YScIn$_{2}$N$_{4}$ (Pmm2) by PBEsol -> static relative permittivity 52.7